Simulation summary

decomposition of adsorbed SiCl₃OCH(CH₂N(CH₃)₂)(CH₃) to adsorbed SiCl₂OCH(CH₂N(CH₃)₂)(CH₃) and an adsorbed chlorine atom on the silicon-terminated (111) surface of NiSi₂ | r2SCAN+rVV10//rev-vdW-DF2 (remark: not checked against measurements) | ΔE_rxn (species adsorbed separately) -0.95 eV
(benzene)(1,3-cyclohexadiene)ruthenium adsorbed on β-Si3N4(0001) with 6.0 F and 6.0 NH per nm², molecular adsorbate, areal density 0.67 nm⁻² | r2SCAN+rVV10 | minimum non-bonding H···H separation, adsorbate to surface 2.06 angstrom | largest adsorption-induced change in Ru-C bond length 0.041 angstrom | largest change in d(C–C) from the free to the adsorbed molecule 0.010 angstrom
wurtzite Al₀.₆₇Sc₀.₃₃N doped with Mg on 6.25% of cation sites and charge-compensated by vacancies on 2.08% of the N sites, no applied stress, one quasirandom Al₂₉Sc₁₆Mg₃N₄₇ supercell, single-domain homogeneous reversal by way of the h-BN-type structure | r2SCAN+rVV10 | c-axis spontaneous polarization, half the polarization change on switching 103.2 μC/cm² | average displacement of the anions with respect to the cations 1.009 angstrom | Z* of an anion averaged over its travel -3.04 e
WSi2 (space group I4/mmm), free-standing 0.23 nm thick (110) film, 1 atomic layer, 300 K, current along [1-10] | RPBE on rescaled r2SCAN geometries (remark: not checked against measurements) | ballistic conductance divided by width (Gb/W) 4.93 G₀/nm | G_ballistic/A 1.66 ×10¹⁵ S/m² | (G_bal/A)/(G_bal/A)_bulk 12.5 | ratio of electrical conductivity to that of the bulk for a common constant relaxation time 16.2 | ratio of majority-spin to total ballistic conductance 40 %